DFT results

| crystal | case | theory | remark | ΔEa,app (covered − clean), with gas-phase reference states [eV] |
|---|---|---|---|---|
| the reaction Rh(C2H4)2(Cp)* → Rh(cyclo[CCHCHCHCH])(C2H4)2* + H* on Rh(111) precovered with 1.9 (Cp) per nm² | 1.57 nm² cell | RPBE//rev-vdW-DF2 | - | 0.53 |
| dissociation of adsorbed MoI2 into adsorbed MoI and I on N-precovered Mo(110) (10.7 N atoms per nm²) | A = 1.12 nm² | optB88-vdW//rev-vdW-DF2 | the same calculation in rev-vdW-DF2 missed its lab check on clean surfaces' barriers; the layer has a lower arrangement that the search missed; the barrier may be too high, as the path starts above the reactants' lowest state; the layer rearranges into a higher form than its reference, and a lower one may exist | 1.68 |
| the reaction HCOOH* → COOH* + H* on Ru(0001) precovered with 1.9 (EtCp) per nm² | 1.59 nm² cell | RPBE//rev-vdW-DF2 | the clean surface's cell may differ in width | 0.56 |
| reaction Ni(CO)4* → Ni(CO)3* + CO* on Al/Ni-terminated NiAl(110) precovered with 4.3 CO per nm² | A = 0.94 nm² | r2SCAN+rVV10//rev-vdW-DF2 | the same calculation in rev-vdW-DF2 missed its lab check on clean surfaces' barriers | 0.04 |